First-principles data

| crystal | space group | method | cell volume per atom [Å³/atom] |
|---|---|---|---|
| monoclinic SrH$_{2}$CaO$_{2}$BrCl | Cm | r2SCAN | 18.5 |